Crystal & Space group & Functional & Result \\
\hline
YAg3P2S8 & C2/c & DFT-r2SCAN & C11 48.9 GPa; C12 26.2 GPa; C13 34.3 GPa; C22 66.1 GPa; C23 35.3 GPa; C33 58.9 GPa \\
monoclinic Rh$_{4}$SiSb$_{3}$ & No. 6 & DFT-r2SCAN & bulk modulus K 154 GPa \\
hexagonal Zr$_{2}$CuGa$_{3}$ & No. 194 & DFT-r2SCAN & 400–700 nm absorption cross section per volume of a sphere in water in the small-particle limit 12 μm²/μm³; 700–1350 nm absorption cross section per volume of a sphere in water in the small-particle limit 5.0 μm²/μm³ \\
monoclinic RbSrZnBr$_{5}$ & No. 15 & r2SCAN+rVV10 & average partial charge on rubidium by Bader partitioning 0.87 e; average partial charge on strontium by Bader partitioning 1.59 e; average partial charge on zinc by Bader partitioning 1.05 e; average partial charge on bromine by Bader partitioning -0.70 e \\
hexagonal Ta$_{2}$V$_{3}$Ir & No. 194 & DFT-r2SCAN & reflectance at 450 nm 59 %; reflectance at 550 nm 61 %; reflectance at 633 nm 61 %; reflectance at 650 nm 60 % \\
CrPd6Cu & P4/mmm & DFT-r2SCAN & E$_{form}$ -0.11 eV atom⁻¹ \\
tetragonal NaTl$_{2}$InCl$_{6}$ & No. 87 & r2SCAN+rVV10 & first-neighbor distance r(In–Cl) 2.50 Å; first-neighbor distance r(Na–Cl) 2.67 Å; first-neighbor distance r(Tl–Cl) 3.26 Å \\
tetragonal La$_{4}$SnTe$_{3}$ & No. 139 & r2SCAN+rVV10 & C11 148 GPa; C12 12.9 GPa; C13 13.0 GPa; C33 145 GPa; C44 16.5 GPa; C66 17.6 GPa \\
tetragonal Ca$_{2}$Rh$_{3}$PdGe$_{4}$ & No. 115 & DFT-r2SCAN & real part of the dielectric constant at a wavelength of 633 nm -9.7; imaginary part of the dielectric function at 633 nm 8.6 \\
monoclinic TlGdP$_{2}$Se$_{6}$ & No. 4 & r2SCAN+rVV10 & average partial charge on thallium by Bader partitioning 0.61 e; average partial charge on gadolinium by Bader partitioning 1.87 e; average partial charge on phosphorus by Bader partitioning 0.42 e; average partial charge on selenium by Bader partitioning -0.55 e \\
tetragonal CaIn$_{2}$S$_{4}$ & No. 91 & DFT-r2SCAN & average partial charge on calcium by Bader partitioning 1.52 e; average partial charge on indium by Bader partitioning 1.44 e; average partial charge on sulfur by Bader partitioning -1.10 e \\
KGaBr3 & P21/m & r2SCAN+rVV10 & E$_{form}$ -1.33 eV atom⁻¹ \\